## Ga2PAs (space group C2), Se substituting for P (site 3 of 3), 1 in 9
LDA results
remark: doubtful: it includes the strain energy of another functional's geometry
substitution energy E_sub: 0.50 eV

## S4VZr (space group P-6m2), substitutional chlorine on the sulfur site (next to 3 Zr), +1% (0001) epitaxial strain, dopant fraction 1/16
r2SCAN results
remark: doubtful: it includes the strain energy of another functional's geometry
substitution energy E_sub: -0.94 eV

## CdGeP2 chalcopyrite, substitutional indium on the cadmium site, 1 of 8 replaced
SevenNet-l3i5 (machine-learned potential) results
substitution energy E_sub: -0.06 eV

## CHfNNb (space group R3m), substitutional molybdenum on the hafnium site, 1 of 7 replaced
MACE-MPA-0 (machine-learned potential) results
substitution energy E_sub: 2.49 eV

## AlCuGe2P4 (space group I-4), substitutional tin on the aluminum site, 1 of 4 replaced
PBE results
substitution energy E_sub: 1.82 eV

## Pt3Se5Te (space group P3m1), substitutional antimony on the selenium site (site 3 of 5), 1 of 20 replaced
PBE+D3(BJ) results
substitution energy E_sub: 0.05 eV

## GaAl5As6 (space group Pmm2), C substituting for As (site 1 of 4), 1 in 12
r2SCAN results
substitution energy E_sub: 2.49 eV

## graphite (C) (space group P6_3/mmc), nitrogen on a lattice site (site 1 of 2), 1 of 36 replaced
rev-vdW-DF2 results
remark: doubtful
substitution energy E_sub: 0.69 eV

## Sn3S5Se (space group P3m1), As substituting for S (site 5 of 5), 1 in 20
LDA results
remark: doubtful: it includes the strain energy of another functional's geometry
substitution energy E_sub: 2.00 eV

## 2H-S2Sn (space group P-3m1), substitutional aluminum on the tin site, -1.2% (0001) epitaxial strain, dopant fraction 1/9
PBE+D3(BJ) results
substitution energy E_sub: -0.48 eV

## InN4Sc3 (space group Fmmm), substitutional carbon on the nitrogen site (site 2 of 3), 1 of 16 replaced
PBEsol results
remark: doubtful: it includes the strain energy of another functional's geometry
substitution energy E_sub: 4.20 eV

## Mg3SSeTe (space group Imm2), substitutional bromine on the sulfur site, 1 of 5 replaced
r2SCAN results
substitution energy E_sub: 2.04 eV

## AlB2-type B2Ti (space group P6/mmm), substitutional tungsten on the titanium site, 1 of 8 replaced
PBEsol results
substitution energy E_sub: 2.16 eV

## SnSi3Ge4 (space group P-43m), Al substituting for Sn, 1 in 4
r2SCAN results
remark: doubtful
substitution energy E_sub: -0.10 eV

## yuanjiangite (AuSn), substitutional antimony on the tin site, 1 of 16 replaced
MACE-MPA-0 (machine-learned potential) results
substitution energy E_sub: 0.21 eV

## Hf2ZrTiO8 (space group I-42m), La substituting for Zr, 1 in 4
optB88-vdW results
remark: doubtful: it includes the strain energy of another functional's geometry
substitution energy E_sub: 2.81 eV

## GeMg2O6Sn (space group R3), substitutional boron on the tin site, 1 of 4 replaced
SevenNet-l3i5 (machine-learned potential) results
substitution energy E_sub: 1.73 eV

## thortveitite-type Mg2As2O7 (space group C2/m), Bi substituting for As, 1 in 6
PBE results
substitution energy E_sub: 2.90 eV

## Nb3O6Sr (space group R3m), substitutional barium on the strontium site, 1 of 7 replaced
PBE results
remark: doubtful: it includes the strain energy of another functional's geometry
substitution energy E_sub: 0.11 eV

## L12 PbPt3, substitutional antimony on the lead site, 1 of 8 replaced
rev-vdW-DF2 results
substitution energy E_sub: -0.23 eV

## MoReS2Te2 (space group Imm2), substitutional indium on the molybdenum site, 1 of 4 replaced
r2SCAN results
substitution energy E_sub: 1.65 eV

## Ba2LaNbO6 (space group C2/m), Sr substituting for La, 1 in 4
MACE-MPA-0 (machine-learned potential) results
substitution energy E_sub: 2.65 eV

## Cd3Hg2Te5 (space group Cm), In substituting for Cd (site 3 of 3), 1 in 9
SevenNet-l3i5 (machine-learned potential) results
substitution energy E_sub: 0.29 eV

## NbO4Ti (space group Pmma), substitutional ruthenium on the titanium site, 1 of 4 replaced
PBEsol results
substitution energy E_sub: 5.43 eV

## B2S2Te (space group I4_1md), substitutional germanium on the boron site, 1 of 12 replaced
PBE+D3(BJ) results
remark: doubtful: it includes the strain energy of another functional's geometry
substitution energy E_sub: 1.50 eV

## CInMgZr (space group P-6m2), substitutional boron on the carbon site, 1 of 8 replaced
MACE-MPA-0 (machine-learned potential) results
substitution energy E_sub: 0.86 eV

## In4S8Sn (space group R3m), substitutional antimony on the sulfur site (next to 2 In and 1 Sn), 1 of 16 replaced
LDA results
remark: doubtful: it includes the strain energy of another functional's geometry
substitution energy E_sub: 1.94 eV

## RuCuAl12 (space group Amm2), Ga substituting for Al (next to 9 Al and 2 Ru), 1 in 48
PBE results
remark: doubtful: it includes the strain energy of another functional's geometry
substitution energy E_sub: 0.25 eV

## GaIn3Se2Te2 (space group P3m1), substitutional chlorine on the selenium site (next to 3 Ga), 1 of 8 replaced
r²SCAN+D3(BJ) results
remark: doubtful: it includes the strain energy of another functional's geometry
substitution energy E_sub: 0.45 eV

## Y2CH2 (space group P-3m1), substitutional nitrogen on the carbon site, 1 of 6 replaced
PET-MAD-S 1.6 (machine-learned potential) results
substitution energy E_sub: -3.21 eV

## MoS4Ta (space group P-6m2), substitutional bromine on the sulfur site (next to 3 Ta), 1 of 16 replaced
LDA results
remark: doubtful: it includes the strain energy of another functional's geometry
substitution energy E_sub: -0.34 eV

## AlAsPY (space group Pmm2), substitutional sulfur on the phosphorus site, 1 of 8 replaced
PBE results
remark: doubtful: it includes the strain energy of another functional's geometry
substitution energy E_sub: -0.80 eV